Within PET-OMat-S (machine-learned potential), the point defect Au_Cu⁰ (site 2 of 2) in MnAu12Cu3 (space group No. 123) (32-atom cell, from the pure elements) is found to have an E_f of 0.2 eV.
Within HSE06, the point defect v_Cl⁰ in Cs2TlMnCl6 (space group No. 225) (40-atom cell, from the pure elements) (remark: doubtful: it includes the strain energy of another functional's geometry) is found to have an E_f of 0.3 eV.
The point defect v_O⁰ (site 3 of 4) in LaTi2AlO6 (space group No. 26) (40-atom cell, from the pure elements) was studied in PBEsol, where its E_f equals 6.2 eV.
Within r2SCAN-L, a neutral Zr interstitial in HfZrC2 (space group P-3m1) (36-atom cell, from the pure elements) (remark: doubtful: it includes the strain energy of another functional's geometry) is found to have an E_f of 9.3 eV.
Within rev-vdW-DF2, a neutral Al-on-Ga antisite (site 1 of 2) in Ga4Al3As7 (space group P1) (42-atom cell, from the pure elements) (remark: doubtful: it includes the strain energy of another functional's geometry) is found to have an E_f of -0.5 eV.
Within LAK, the point defect v_Au⁰ in Pd5AuIn2 (space group No. 139) (32-atom cell, from the pure elements) (remark: doubtful: it includes the strain energy of another functional's geometry) is found to have an E_f of 0.6 eV.
A neutral Sb interstitial in Ca3Bi2Sb (space group P-31m) (36-atom cell, from the pure elements) was studied in SOGGA (remark: doubtful: it includes the strain energy of another functional's geometry), where its E_f equals 0.3 eV.
A neutral In vacancy (8-fold site) in Mg2RhIn3 (space group Pmma) (24-atom cell, from the pure elements) was studied in PET-OMat-S (machine-learned potential), where its E_f equals 1.4 eV.
Within r2SCAN+SOC, a neutral Zr-on-Mg antisite (site 1 of 5) in CaMg14Zr (space group P4/mmm) (32-atom cell, from the pure elements) (remark: doubtful: it includes the strain energy of another functional's geometry) is found to have an E_f of 0.1 eV.
A neutral Zr vacancy in Sc2ZrS3 (space group P63/mmc) (36-atom cell, from the pure elements) was studied in optPBE-vdW (remark: doubtful: it includes the strain energy of another functional's geometry), where its E_f equals 0.9 eV.
Within r²SCAN, the point defect v_B⁰ (next to 2 N) in B4N3P (space group No. 38) (64-atom cell, from the pure elements) is found to have an E_f of -0.5 eV.
The point defect v_Ge⁰ in Mg2Cu3Ge (space group No. 166) (24-atom cell, from the pure elements) was studied in mBEEF (remark: doubtful: it includes the strain energy of another functional's geometry), where its E_f equals 1.6 eV.
Within HSE06, the point defect Cu_i⁰ in In2Al5Sb7 (space group No. 119) (28-atom cell, from the pure elements) (remark: doubtful: it includes the strain energy of another functional's geometry) is found to have an E_f of 1.4 eV.
The point defect P_Sb⁰ (site 1 of 3) in In3Ga3PSb5 (space group No. 25) (24-atom cell, from the pure elements) was studied in PBEsol, where its E_f equals -0.2 eV.
Within LDA, the point defect v_Sb⁰ (site 1 of 4) in Ga5Al2Sb7 (space group No. 1) (28-atom cell, from the pure elements) (remark: doubtful: it includes the strain energy of another functional's geometry) is found to have an E_f of 3.6 eV.
The point defect v_Ga⁰ (site 2 of 6) in Ga6PAs2Sb3 (space group No. 1) (24-atom cell, from the pure elements) was studied in WC (remark: doubtful: it includes the strain energy of another functional's geometry), where its E_f equals 1.7 eV.